First-principles data

Compound & Space group & Case & Functional & Remark & Result \\
\hline
Ti$_{2}$HfGeO$_{8}$ & Pmm2, No. 25 & silicon substituting for germanium, 1 in 4 & HSE06 & doubtful: it includes the strain energy of another functional's geometry & substitutional energy -2.68 eV \\
ordered PtS$_{1.5}$Se$_{0.5}$ & - & tellurium substituting for sulfur (site 1 of 3) in a sheet, 5.56% Te & PBEsol & doubtful & ionisation energy 5.89 eV \\
K$_{4}$HClBr$_{2}$ & P2/m, No. 10 & selenium substituting for chlorine, 1 in 4 & r2SCAN+D4 & doubtful: differences from other cells or methods may come from unequal k-meshes, smearings or other settings & maximum site-projected spin moment 0.789 μB \\
MgY8S4 & I4/m & (101) surface, 3.7 Å film & HSE06 & doubtful: it includes the strain energy of another functional's geometry & surface formation energy 1.21 J/m^2 \\
Si$_{7}$C & I-42m, No. 121 & - & r²SCAN & - & formation energy from the elements 0.08 eV/atom \\
intermetallic MnRh$_{2}$Ga & Fm-3m, No. 225 & - & WC & - & net magnetic moment μ 1.02 μB per atom \\
ordered Cd$_{0.5}$Zn$_{0.5}$O & Pna2$_{1}$, No. 33 & (010) surface, 3.4 Å film & r2SCAN+D3(BJ)-ATM & - & surface formation energy 0.99 J/m^2 \\
zirconium platinum antimonide ZrPt$_{5}$Sb & P4/mmm, No. 123 & tantalum substituting for zirconium, 1 in 4 & PBEsol & - & substitutional energy 1.53 eV \\
intermetallic Mg$_{12}$PtIn$_{3}$ & P4/mmm, No. 123 & tin substituting for indium (site 2 of 2), 1 in 6 & revTPSS & doubtful: it includes the strain energy of another functional's geometry & substitutional energy -0.33 eV \\
MgAg2GeS4 & I-4 & (100) surface, 11.3 Å film & r²SCAN & - & ionisation energy 6.30 eV \\
Ga$_{3}$NPAs & Imm2, No. 44 & (100) surface, 3.7 Å film & HSE06 & - & calculated smallest direct gap 1.367 eV \\
intermetallic SrZnIn$_{2}$Sn & I4mm, No. 107 & (100) surface, 4.7 Å film & HSE06 & doubtful: it includes the strain energy of another functional's geometry & surface formation energy 0.57 J/m^2 \\
ordered K$_{0.5}$Li$_{0.5}$Br & Cmcm, No. 63 & neutral bromine vacancy (4-fold site), 32-atom cell & PBEsol & - & average outward displacement of the defect's nearest neighbors -0.111 angstrom; maximum atomic displacement in the host lattice 0.127 angstrom \\
Ni$_{2}$SrAs$_{2}$O$_{8}$ & R-3, No. 148 & neutral oxygen vacancy (4-fold site), 52-atom cell & PBEsol & - & net spin magnetic moment per cell 16 μB; maximum site-projected spin moment 1.565 μB \\
ZnHg$_{2}$STe$_{2}$ & Cm, No. 8 & arsenic substituting for tellurium (site 2 of 4), 8.33% As & r²SCAN & - & a-axis length 14.60 angstrom; unit-cell edge length b 4.346 angstrom; lattice parameter c 12.34 angstrom; average distance from the dopant site to its 4 nearest neighbors 2.533 angstrom; relative variation of the volume per atom -1.625 % \\
intermetallic Sr$_{6}$MgAg & - & (100)-oriented slab, about 9 Å thick ({110} on the underlying tetragonal axes), with Cd for the outermost Mg & PBEsol & - & D(E) averaged from about 0.2 eV below to about 0.2 eV above E$_{F}$ 1.127 states/eV per atom \\